DFT (r2SCAN) gives orthorhombic CaLaGe2 [Amm2, No. 38] an unscreened Drude plasma frequency ħω_p of 2.80 eV, a lowest of the three principal unscreened plasma energies of 2.15 eV, a lowest bulk plasmon energy of 12.92 eV, a total solar absorptance of an opaque surface of 55 %, a luminous transmittance of a 10 nm thick film of 30 % and a hyperbolic spectral bandwidth Δ(ħω) of 0.00 eV.